Calculations on cobalt as a solute on the (0001) face of Ru (P6₃/mmc, hexagonal) ((011̄9) vicinal, no reconstruction, terraces averaging 10.5 Å in width separated by alternating A- and B-type steps, for the close-packed A-step with a square microfacet, coverage of one Co per 8.1 Å of step, with respect to Co replacing a first-layer Ru atom in the middle of the terrace) with DFT (PBEsol) (remark: not checked against measurements) yield a site energy for substitution of a step-edge Ru atom of -0.27 eV, a site energy for substitution of a top-layer Ru atom at the foot of the step of 0.13 eV, an energy of the adatom site at the step, with the extra Ru atom at its bulk chemical potential of -0.06 eV and a site energy as a terrace adatom (extra Ru atom referenced to the bulk) of 1.01 eV.
Calculations on atomic Si adsorbed on Ru/Si-terminated CsCl-type RuSi(110) precovered with 6.2 P per nm² (0.97 nm² surface supercell) with rev-vdW-DF2 yield a Bader charge on the adsorbate (net) of 0.37 e, a ΔWF on adsorption of -0.03 eV and a maximum harmonic vibrational wavenumber of the adsorbate of 295 cm-1.